Calculated properties

1. FrAgCu2Cl4 [I222, No. 23]: r²SCAN+rVV10 mean Bader basin volume V_Bader of Fr 40.5 Å^3, mean Bader basin volume V_Bader of Ag 22.8 Å^3, mean Bader basin volume V_Bader of Cu 18.3 Å^3, mean Bader basin volume V_Bader of Cl 30.0 Å^3